Simulation summary

| formula | space group | case | theory | remark | direction-averaged hole mass mh (harmonic mean) [m₀] |
|---|---|---|---|---|---|
| monoclinic Y3In2Al2GaN8 | Cm, no. 8 | - | GGA-PBEsol | doubtful | 0.953 |
| monoclinic BaB2S4 | Cc, no. 9 | +2.4% biaxial strain in the (100) plane | r²SCAN | - | 1.922 |